{"compound": "amorphous InGaZnO4", "system": "In atom (bonded to 5 O; to 6 O without the defect; 2.41 Å from the defect) at an O vacancy (charge 0; the missing O was bonded to 1 In, 1 Ga and 1 Zn; nearest metals Ga at 1.7 Å, Zn at 1.8 Å, In at 2.4 Å, Zn at 3.2 Å and In at 3.4 Å)", "method": "r²SCAN", "remark": "such values missed their lab check, which had only other elements; a learned potential made the glass", "quadrupole coupling C_Q of ¹¹⁵In [MHz]": -152, "field-gradient asymmetry η": 0.60}